Task: estimate the r²SCAN+SOC result for a (001)-oriented film of Sn₂Lu (~8 Å thick, outermost Lu replaced by Y).
Answer: workfunction 3.83 eV

Task: estimate the optB88-vdW result for GaZnTa₄C₂(112̄0) (P6̄m2, #187) (film thickness 4.6 Å).
Answer: workfunction 3.99 eV

Task: estimate the r²SCAN+D3(BJ)+SOC result for SnPdAuAg(112̄0) (P3m1, #156) (film thickness 9.2 Å).
Answer: workfunction 4.48 eV

Task: estimate the MS-PBEl result for YLaS₂(112̄0) (R3̄m, #166) (film thickness 7.9 Å).
Answer: workfunction 2.19 eV

Q: What does r²SCAN give for Cu₄Ni₄Rh(1 0 0) (I4/mmm, #139) (film thickness 7.6 Å)?
A: The workfunction is 4.33 eV.

Q: What does r²SCAN give for MoNb₇(1 0 0) (I4/mmm, #139) (film thickness 9.2 Å)?
A: The workfunction is 4.51 eV.

Q: What does TASK give for AlAg₄(1 1 0) (I4/m, #87) (film thickness 9.0 Å) (remark: doubtful)?
A: The workfunction is 3.51 eV.

Task: estimate the optB88-vdW result for the (100) surface of Hf3CoGe2 (Pnma) (15.8 Å film).
Answer: workfunction 4.05 eV

Task: estimate the HSE06 result for In₆AuPd₅(0 0 1) (P2/m, #10) (film thickness 20.9 Å).
Answer: workfunction 4.54 eV

Task: estimate the HSE06 result for Cu₂Au₃(0 0 1) (C2/m, #12) (film thickness 4.5 Å) (remark: doubtful: the k-mesh, or the interpolation on it, may be too coarse).
Answer: workfunction 4.55 eV

Task: estimate the HSEsol result for ZnAuLa₂Si₂(112̄0) (P6̄m2, #187) (film thickness 8.5 Å).
Answer: workfunction 3.61 eV

Task: estimate the optPBE-vdW result for Mo₃Ti₃Ge₂Si(101̄0) (P6̄2m, #189) (film thickness 18.1 Å).
Answer: workfunction 4.36 eV